Simulation summary

* CoSi2 in Fm-3m, cleavage through a sheet of interstitial H in the (111) plane, fluorite-type structure, 2.05 H per nm² or 1 per 4 primitive cells of the plane, neutral cell, cut between atomic planes 1.53 Å apart, with Si outermost on both sides: r²SCAN (remark: not checked against measurements) change in relaxed ideal work of fracture per H atom (energy at the new surface minus that in the bulk, negative if embrittling) -1.38 eV, relative change in relaxed work of separation with respect to the pure crystal -13.5 %, energy per unit cross-sectional area to cleave into two relaxed surfaces 2.91 J/m^2